Calculated properties

| formula | symmetry | case | functional | CBM depth below vacuum [eV] |
|---|---|---|---|---|
| GeN<sub>2</sub>OSi | P2<sub>1</sub> | (100) surface, 19.2 Å slab | HSE06@PBE | 3.32 |